{"compound": "W3O5Se4", "space_group": "Amm2", "method": "rSCAN", "remark": "doubtful: it includes the strain energy of another functional's geometry", "formation enthalpy [eV atom⁻¹]": -1.14}